Simulation summary

* interstitial O near the a-HfO2/a-In2O3 interface, 2.4 Å inside amorphous HfO2 from interface 1, 1×Hf + 2×O bonding in charge state +2, 2×Hf + 2×In in charge state -2: HISS (remark: one site in one model; the defect moves or rebonds away from this site; the same calculation in HSE06 missed its lab check) transition level above valence band of amorphous In2O3 (+1/0) 1.09 eV, transition level above valence band of amorphous In2O3 (0/-2) 1.99 eV